compound & case & functional & remark & Ru 3d5/2 BE (vs. E_F, one-point calibration to experiment) [eV] & Ru 3d5/2 core-level shift with respect to the substrate line [eV] & initial-state Ru 3d5/2 chemical shift referenced to the substrate signal [eV] & final-state component of the Ru 3d5/2 CLS (referenced to the substrate line) [eV] \\
\hline
H-covered Ru(0001) (θ = 1 ML, fcc sites) & surface Ru atom (bonded to H and 12 Ru; 2.1 Å below the adsorbate-free surface's top heavy atom; one of 3 alike) beside reacted SiI4 (split into I3Si (on Ru) and I (on Ru)), adsorbed at a surface density of 0.99 × 10¹⁴ per cm² & r2SCAN ΔSCF on r2SCAN+rVV10 geometries & its lab check passed, but had no case like this; other products may be lower & 280.05 & 0.06 & 0.09 & -0.03 \\